Simulation summary

Compound, Case, Method, Remark, Result
bimolecular gas-phase exchange MoOCl4 + AlH(CH3)2 → MoH(O)Cl3 + Al(CH3)2Cl, -, PBE0-D3(BJ)//ωB97X-D3(BJ), not checked against measurements; a lower saddle may exist, enthalpy change at 298 K from the separated reactants to the singlet activated complex of step 2 of 2 -112.1 kJ/mol
bare Rh(111), "surface Rh atom (bonded to H and 9 Rh; level with the adsorbate-free surface's top heavy atom; one of 4 alike) beside reacted PH3 (split into HP (on Rh) and 2 × H (on Rh)), coverage 1.01 per nm²", r2SCAN+rVV10, other products may be lower, d_Rh-H 1.87 Å; length of the shortest rhodium–rhodium bond 2.62 Å; length of the longest rhodium–rhodium bond 2.75 Å
gas-phase dissociative ionization e⁻ + TiCl4(SMe2) → TiCl3(SMe2) + Cl⁺ + 2 e⁻, -, PBE0-D3(BJ)//ωB97X-D3(BJ), not checked against measurements, thermochemical threshold E_th(0 K) 16.18 eV
"hydroxylated monoclinic ZrO2(-111), with 4.5 bridging OH per nm²", "S atom (bonded to H and C, and to Zr of the surface; donating an H bond to O) of intact adsorbed EtSH, coverage 0.75 per nm²", PBEsol ΔSCF on r2SCAN+rVV10 geometries, "its lab check passed, but had no case like this; at best metastable, as a reacted form is lower", "S 2p3/2 core-level binding energy (CLBE, from the surface's pre-adsorption vacuum level, aligned to one measured peak) 168.14 eV"